Computed values

triclinic Sr2P2TeO9 in P-1
functional: r2SCAN
rms displacement along one axis at 298 K (Sr): 0.101 Å
rms displacement along one axis at 298 K (P): 0.083 Å
rms displacement along one axis at 298 K (Te): 0.080 Å
rms displacement along one axis at 298 K (O): 0.109 Å

monoclinic Ca2Bi2O5 in P21/c, free holes
functional: r2SCAN + spin-orbit coupling
Seebeck coefficient at 600 K (doping 1e+18 per cm³): 661 μV/K
Seebeck coefficient at 600 K (doping 1e+19 per cm³): 464 μV/K
Seebeck coefficient at 600 K (doping 1e+20 per cm³): 271 μV/K
Seebeck coefficient at 600 K (doping 1e+21 per cm³): 99 μV/K